{"formula": "Au4GaSnSb2", "sg": "I4/mmm", "case": "(100) surface, 5.6 Å film", "xc": "LDA", "remark": "doubtful", "N(E) within ~0.2 eV of EF [states/eV per atom]": 0.542}
{"formula": "orthorhombic EuIrSn₂(001) slab", "sg": "Cmcm", "case": "film thickness 3.7 Å", "xc": "PBEsol", "N(E) within ~0.2 eV of EF [states/eV per atom]": 1.095, "spin polarization P close to the Fermi level [%]": 18.07, "highest spin moment of any atom [μ_B]": 6.769}
{"formula": "tetragonal Y₅IrZn₄", "sg": "P4/mmm", "xc": "r2SCAN", "N(E) within ~0.2 eV of EF [states/eV per atom]": 0.707}
{"formula": "Ag6Al", "sg": "R-3", "case": "(0001) surface, 11.6 Å film", "xc": "HISS", "N(E) within ~0.2 eV of EF [states/eV per atom]": 0.292}
{"formula": "monoclinic Ta₅Ru(100) slab", "sg": "C2/m", "case": "film thickness 4.8 Å", "xc": "PBEsol", "N(E) within ~0.2 eV of EF [states/eV per atom]": 1.098}
{"formula": "hexagonal MgLaCu(101̄0) slab", "sg": "P6̄2m", "case": "film thickness 6.6 Å", "xc": "r2SCAN", "N(E) within ~0.2 eV of EF [states/eV per atom]": 0.774}
{"formula": "orthorhombic Hf₅Ru₆Sn(001) slab", "sg": "Immm", "case": "film thickness 6.8 Å", "xc": "r2SCAN+SOC", "N(E) within ~0.2 eV of EF [states/eV per atom]": 0.688}
{"formula": "tetragonal V₄W₃Cr(110) slab", "sg": "P4/mmm", "case": "film thickness 6.4 Å", "xc": "r2SCAN", "N(E) within ~0.2 eV of EF [states/eV per atom]": 1.057}
{"formula": "K₂PdS₂", "case": "film with its surfaces parallel to the (100) planes, thickness ≈ 9 Å, Na substituted for the outermost K", "xc": "PBEsol", "N(E) within ~0.2 eV of EF [states/eV per atom]": 0.178}
{"formula": "hexagonal Hf₆VAs₂(101̄0) slab", "sg": "P6̄2m", "case": "film thickness 6.4 Å", "xc": "HISS", "N(E) within ~0.2 eV of EF [states/eV per atom]": 0.719}
{"formula": "tetragonal Zr₅MoRh₄(110) slab", "sg": "P4/mmm", "case": "film thickness 9.3 Å", "xc": "PBEsol", "remark": "doubtful", "N(E) within ~0.2 eV of EF [states/eV per atom]": 0.823}
{"formula": "Sr2InAs2", "sg": "Cmc21", "case": "(100) surface, 4.3 Å film", "xc": "r2SCAN", "N(E) within ~0.2 eV of EF [states/eV per atom]": 0.923}
{"formula": "tetragonal LaFeCN(100) slab", "sg": "P4/nmm", "case": "film thickness 3.6 Å", "xc": "r2SCAN", "remark": "doubtful", "N(E) within ~0.2 eV of EF [states/eV per atom]": 0.347}
{"formula": "orthorhombic V₂Pt(001) slab", "sg": "Fmmm", "case": "film thickness 17.6 Å", "xc": "LDA", "N(E) within ~0.2 eV of EF [states/eV per atom]": 1.376}
{"formula": "hexagonal Y₃IrNi₂Al₃(101̄0) slab", "sg": "P6̄2m", "case": "film thickness 18.1 Å", "xc": "r2SCAN-L", "N(E) within ~0.2 eV of EF [states/eV per atom]": 0.866}
{"formula": "tetragonal RuNbO₄(100) slab", "sg": "P4̄2₁m", "case": "film thickness 9.6 Å", "xc": "r2SCAN", "N(E) within ~0.2 eV of EF [states/eV per atom]": 0.308}
{"formula": "rhombohedral Ba₃Au(112̄0) slab", "sg": "R3̄m", "case": "film thickness 11.5 Å", "xc": "LDA", "N(E) within ~0.2 eV of EF [states/eV per atom]": 0.845}
{"formula": "SrAg₂GaSi", "case": "film with its surfaces parallel to the (100) planes, ~9 Å thick, indexed on the ordered crystal's axes, outermost Ag replaced by Pd", "xc": "PBEsol", "N(E) within ~0.2 eV of EF [states/eV per atom]": 0.480}
{"formula": "hexagonal Mn₄AuC₂As(112̄0) slab", "sg": "P6̄m2", "case": "film thickness 4.4 Å", "xc": "HSE12s", "N(E) within ~0.2 eV of EF [states/eV per atom]": 0.199, "spin polarization P close to the Fermi level [%]": 86.78, "highest spin moment of any atom [μ_B]": 3.877}
{"formula": "Ti₂InN", "case": "film with its surfaces parallel to the (112̄0) planes, ~9 Å thick, indexed on the ordered crystal's axes, outermost In replaced by Sc", "xc": "HSE06", "N(E) within ~0.2 eV of EF [states/eV per atom]": 0.351, "spin polarization P close to the Fermi level [%]": 8.64, "highest spin moment of any atom [μ_B]": 0.692}
{"formula": "tetragonal Ti₂FePt(110) slab", "sg": "P4/mmm", "case": "film thickness 10.1 Å", "xc": "rev-vdW-DF2", "N(E) within ~0.2 eV of EF [states/eV per atom]": 0.973}
{"formula": "tetragonal Sc₄ZrPd₅", "sg": "P4/mmm", "xc": "r2SCAN+SOC", "N(E) within ~0.2 eV of EF [states/eV per atom]": 0.735}
{"formula": "tetragonal MgEr₂", "sg": "I4/mmm", "xc": "r2SCAN", "N(E) within ~0.2 eV of EF [states/eV per atom]": 2.679, "mean Fermi speed [10⁵ m/s]": 1.012, "spin polarization P close to the Fermi level [%]": -64.40, "highest spin moment of any atom [μ_B]": 2.983}
{"formula": "V8Mo", "sg": "I4/mmm", "xc": "PBEsol", "N(E) within ~0.2 eV of EF [states/eV per atom]": 1.478, "Hill-averaged shear modulus GH [GPa]": 45.11, "Hill Young's modulus EH [GPa]": 126.1, "C11 [GPa]": 318.1, "C12 [GPa]": 152.8, "C13 [GPa]": 145.1}
{"formula": "Ca₄PtAu", "case": "film with its surfaces parallel to the (101) planes, approx. thickness: 12 Å, orientation: {111} (parent cubic basis), substitution: Y for outermost Ca", "xc": "PBEsol", "N(E) within ~0.2 eV of EF [states/eV per atom]": 0.929}
{"formula": "trigonal BaInGe(112̄0) slab", "sg": "P3m1", "case": "film thickness 9.1 Å", "xc": "HSE06", "N(E) within ~0.2 eV of EF [states/eV per atom]": 0.408}
{"formula": "orthorhombic IrGaGe₂(010) slab", "sg": "Cmcm", "case": "film thickness 12.8 Å", "xc": "r2SCAN+SOC", "N(E) within ~0.2 eV of EF [states/eV per atom]": 0.361}
{"formula": "monoclinic RuTlOCl₄", "sg": "C2/m", "case": "2D sheet, layer count 1", "xc": "rVV10", "remark": "doubtful", "N(E) within ~0.2 eV of EF [states/eV per atom]": 0.492}
{"formula": "La2Ru2Al", "sg": "Immm", "case": "(100) surface, 8.0 Å film", "xc": "r2SCAN+SOC", "N(E) within ~0.2 eV of EF [states/eV per atom]": 0.548}
{"formula": "tetragonal MgRu₂Sn₂", "sg": "P4/mbm", "xc": "r2SCAN+SOC", "N(E) within ~0.2 eV of EF [states/eV per atom]": 0.366}
{"formula": "TaMn2Si", "sg": "Fm-3m", "xc": "optB86b-vdW", "N(E) within ~0.2 eV of EF [states/eV per atom]": 0.861, "mean Fermi speed [10⁵ m/s]": 2.313, "spin polarization P close to the Fermi level [%]": -56.64, "highest spin moment of any atom [μ_B]": 0.531}
{"formula": "Li₂CdSb", "case": "film with its surfaces parallel to the (110) planes, ≈7-Å-thick layer", "xc": "PBEsol", "N(E) within ~0.2 eV of EF [states/eV per atom]": 0.319}